{"compound": "Zn2Ni5Cu", "space_group": "I4/mmm, #139", "method": "PBEsol+DMFT", "largest lasting moment of a d shell in the paramagnet [μB]": 0.279, "largest instantaneous moment of a d shell [μB]": 0.999, "mass enhancement of the quasiparticles": 1.883}
{"compound": "ZnCd4Se3STe", "space_group": "C2, #5", "system": "ordered C2 structure with 50% unlike-atom pairs", "method": "HSE06 hybrid DFT", "density [g/cm³]": 5.377, "mean distance to the nearest neighbour [Å]": 2.581, "lattice constant a [Å]": 6.074, "lattice constant b [Å]": 30.51, "lattice constant c [Å]": 6.075, "β of the conventional cell [°]": 90.13}
{"compound": "Ga3La4", "space_group": "R-3, #148", "method": "r²SCAN+SOC", "formation energy [eV per atom]": -0.5}
{"compound": "BiInS2", "space_group": "C2/m, #12", "method": "r2SCAN meta-GGA", "remark": "doubtful: it includes the strain energy of another functional's geometry", "formation energy [eV per atom]": -0.5}
{"compound": "Zn2CaBa", "space_group": "R3m, #160", "method": "PET-MAD-S 1.6 (machine-learned potential)", "remark": "without LO-TO splitting", "highest zone-center phonon [cm⁻¹]": 146}
{"compound": "Cu3Co2Mo3", "space_group": "P-62m, #189", "method": "r2SCAN meta-GGA", "density of states within about 0.2 eV of the Fermi level [states/eV per atom]": 0.981}
{"compound": "SnFeLaBaO6", "space_group": "Pc, #7", "method": "r²SCAN+rVV10", "remark": "not the ground state", "volume [Å³ per atom]": 13}
{"compound": "Bi4Hg3La3", "space_group": "I-43d, #220", "method": "HSE06 hybrid DFT", "theoretical band gap [eV]": 0.0}
{"compound": "V2WTiC4", "space_group": "C2/m, #12", "method": "PET-OMat-S (machine-learned potential)", "volume [Å³ per atom]": 10}
{"compound": "NaLiGaSbS4", "space_group": "P2/m", "method": "r2SCAN meta-GGA", "volume [Å³ per atom]": 19}
{"compound": "AgZr4Hf", "space_group": "P4/mmm, #123", "method": "DFT (PBEsol)", "elastic constant C33 [GPa]": 142.1, "elastic constant C44 [GPa]": 57.62, "Poisson's ratio (Hill average)": 0.331, "longitudinal speed of sound in a polycrystal [km/s]": 4.301, "transverse speed of sound in a polycrystal [km/s]": 2.163, "elastic Debye temperature [K]": 261.1}
{"compound": "CaSbO3", "space_group": "R-3, #148", "method": "r²SCAN+D3(BJ)", "median energy of the optical transitions [eV]": 6.603}